We ran HSE06 on the (100) surface of MgHg2Se3 [Imm2] (ending in MgHg2Se3 over MgHg2Se3, from the bulk band edges) and found that its electron affinity χ is 5.11 eV.

When barium tetrachloroaluminate (BaAl2Cl8) [P2/c, monoclinic] is calculated with r²SCAN+rVV10, the layer strain upon isolation from the bulk is 0.0 %, the stacking period per layer in the parent crystal is 7.35 Å and the shortest interatomic distance between layers is 3.57 Å.

We ran HSE06 on the vacancy-Ge pair (V(Si)–Ge(Si)) in 4H-silicon carbide (remark: Ge_Si–v_Si(0) can rearrange into a lower defect; Ge_Si–v_Si can rearrange into a lower defect) and found that its E(0/-1) - E_VBM is 1.31 eV and its E_CBM - E(0/-1) is 1.83 eV.

We ran HSE06 on the Sr-In pair (Sr(Hf)–In(Hf)) in m-hafnium oxide (remark: the host may rearrange around In_Hf–Sr_Hf(-1)) and found that its metastable E(-1/-2) - E_VBM is 1.70 eV and its metastable E_CBM - E(-1/-2) is 3.99 eV.